First-principles data

HSE run on Cs2Ni3S4 [Fmmm], neutral S_i defect, supercell size: 36 atoms, reference: pure elements finished: defect formation energy = 0.52 eV
SOGGA run on TaP [I41md] finished: calculated electronic gap between occupied and empty levels = 0.000 eV
r²SCAN+SOC run on HfZr3N2 [Cmmm], Nb_Hf defect, 1-in-4 replacement finished: average DOS within approximately ±0.4 eV of the Fermi level = 0.431 states/eV per atom
r²SCAN run on (100)-oriented AgCu6 surface [Immm], slab thickness = 5.3 Å finished: mean nearest-neighbour distance = 2.462 Å, film thickness measured between the outermost atomic centers = 4.046 Å, min. internuclear distance = 2.411 Å
GGA-PBEsol run on Y4SbBi3 [P2/c] finished: modulus of rigidity (Hill average) = 33.83 GPa, modulus of elasticity (Hill average) = 85.61 GPa, polycrystalline Poisson's ratio ν (Hill average) = 0.265
GGA-PBEsol run on Ba2ZnNAs [P21/m], (010) surface, 8.3 Å film finished: ionisation energy = 2.94 eV
optB88-vdW run on (101)-oriented V2Ir3Zn surface [P4/mmm], slab thickness = 10.7 Å (remark: doubtful: it includes the strain energy of another functional's geometry) finished: surface formation energy = 2.66 J/m²
optB88-vdW run on B2 RuAl [Pm-3m], Pb substituting for Ru, 1 in 16 finished: average DOS within approximately ±0.4 eV of the Fermi level = 0.626 states/eV per atom